Computed values

Zr5Si3 (Fmmm), Hf replacing Zr (14-fold site), site fraction 1/20
functional: LDA
density of states within about 0.4 eV of the Fermi level: 0.973 states/eV per atom

TiPt5(100) surface (Cmmm), thickness t = 7.7 Å
functional: TM
density of states within about 0.2 eV of the Fermi level: 0.829 states/eV per atom

Nb2WReSe8 (Pmm2), neutral Re antisite on the Nb site (site 2 of 2), 24-site supercell
functional: r2SCAN
density of states within about 0.4 eV of the Fermi level: 0.290 states/eV per atom
spin polarisation near the Fermi level: 5.34 %
net spin moment of the cell: 1.25 μB
largest spin moment on one atom: 0.300 μB

NbVO5 (Pmn2_1), Mo replacing Nb, 25% Mo substitution
functional: r2SCAN+rVV10
net spin moment of the cell: 1 μB
largest spin moment on one atom: 0.904 μB

Zr4AlAs (P4/mcc), neutral Zr vacancy, 24-site supercell, all Δμ = 0 relative to the elemental phases
functional: r2SCAN
formation energy: 3.8 eV

BaSnO3 (Imma), Ga replacing Sn, site fraction 1/6
functional: PBEsol
substitution energy: 1.6 eV

Fe4CoGa2 (R-3m), Zn replacing Fe (next to 3 Co, 7 Fe and 4 Ga), site fraction 1/16
functional: r2SCAN
substitution energy: 0.2 eV

MgRh3In2(010) surface (Cmmm), thickness t = 6.7 Å
functional: LDA
work function: 4.8 eV

Cr2MoVN4 (P-6m2), Al replacing Cr, 12.5% Al substitution
functional: r2SCAN+rVV10
remark: doubtful: the cells may be in different spin or electronic states, so their differences needn't come from the stated change
density of states within about 0.4 eV of the Fermi level: 0.408 states/eV per atom
net spin moment of the cell: 18.9 μB

RbPtO6I (P312)
functional: MACE-MPA-0 (machine-learned potential)
volume: 17 Å³ per atom

CaNi2SiAs (I4mm), P replacing As, site fraction 1/5
functional: PBEsol
density of states within about 0.4 eV of the Fermi level: 0.608 states/eV per atom

ordered W0.25Mo0.75Se1.5Te0.5 (Cm), Bi replacing Se (site 1 of 3), site fraction 1/12
functional: HSE06
remark: doubtful: it includes the strain energy of another functional's geometry
substitution energy: 2.3 eV

SrTiF6, (110)-oriented film, ~9 Å thick, indexed on the ordered crystal's axes, outermost F replaced by H
functional: HSE06
magnetic moment: 0.0 μB per atom

SrSc2In3(101) surface (P4/mmm), thickness t = 3.5 Å
functional: PBEsol
work function: 3.4 eV

CoC4N2H8O4 (C2/m), neutral C vacancy (3-fold site), 38-atom cell
functional: r2SCAN+D3(BJ)
net spin moment of the cell: 6 μB
largest spin moment on one atom: 2.572 μB

YRh2Zn3 (P6/mmm), Ru replacing Rh, site fraction 1/12
functional: r2SCAN
density of states within about 0.4 eV of the Fermi level: 0.612 states/eV per atom

IrNiO4, (001) film, about 10 Å thick (on the ordered crystal's own axes), with N for the outermost O
functional: LDA
remark: doubtful
work function: 5.9 eV

Fe9Se8 (Fm-3m)
functional: HSE06
remark: doubtful
largest spin moment on one atom: 3.286 μB

BaMgGa3 (I-4m2), neutral B interstitial defect, 25-site supercell
functional: HSEsol
density of states within about 0.4 eV of the Fermi level: 0.296 states/eV per atom

Bi2Te3 (R3m), 2D sheet, layer count 3
functional: r2SCAN+D3(BJ)
remark: doubtful
ionization energy: 5.2 eV
experimental value: Bi2Te3 (R-3m): ionisation energy = 5.3 eV (photoemission threshold)

BaFeSi3, (100) film, about 8 Å thick (on the ordered crystal's own axes)
functional: vdW-DF-cx
work function: 3.0 eV

Pd5Sn, (110)-oriented film, ≈9-Å-thick layer, film plane {111} in the underlying cubic frame, outermost Pd exchanged for Ni
functional: HSE06
magnetic moment: 0.4 μB per atom

Ba2Ga3Si (P-6m2)
functional: SevenNet-l3i5 (machine-learned potential)
shear modulus (Hill average): 17.22 GPa
Young's modulus (Hill average): 45.06 GPa
elastic constant C11: 67.75 GPa
elastic constant C12: 24.81 GPa
elastic constant C13: 29.55 GPa
elastic constant C33: 51.09 GPa

MgCdS2 (P-4m2), (100) surface, 10.2 Å film
functional: HISS
theoretical smallest direct gap: 3.630 eV

Ag2In(001) surface (Pnma), thickness t = 13.2 Å
functional: rev-vdW-DF2
density of states within about 0.2 eV of the Fermi level: 0.375 states/eV per atom

Y3ScAg2 (P4/mmm)
functional: r2SCAN+D3(BJ)-ATM
density of states within about 0.2 eV of the Fermi level: 0.952 states/eV per atom

Ba2Fe2OS2F2 (I4/mmm)
functional: r2SCAN+rVV10
density of states within about 0.4 eV of the Fermi level: 0.256 states/eV per atom
spin polarisation near the Fermi level: -90.58 %
largest spin moment on one atom: 3.463 μB

SrTe3(100) surface (P-42_1m), thickness t = 3.9 Å
functional: r2SCAN
electron affinity: 3.8 eV

MnFe4Ni5 (P4/m)
functional: BLYP
magnetic moment: 1.7 μB per atom

La2AgCu3Al4 (P-4m2), neutral Cu antisite on the Al site (site 3 of 3), 30-site supercell
functional: MS-B86bl
density of states within about 0.4 eV of the Fermi level: 0.624 states/eV per atom

CdCl2 (R-3m), 2D sheet, 1 layer thick
functional: PBEsol+D3(BJ)
hole mass (harmonic mean over directions): 1.045 m_e

Al2SiSe (I-42d)
functional: HSE03
volume: 23 Å³ per atom